## solid Zr(C12H24N3)2Cl2 (C12H24N3 has SMILES CC(C)N=C([N-]C(C)C)N1CCCCC1), hypothetical molecular crystal isostructural with its titanium counterpart, space group P-1, 2 formula units per primitive cell
r2SCAN+rVV10//rev-vdW-DF2 results
remark: the same calculation in rev-vdW-DF2 missed its lab check on differences between like compounds
static sublimation energy (no vibrations): 188.2 kJ/mol
sublimation enthalpy at 298 K (estimated as the static energy minus 2RT): 183.2 kJ/mol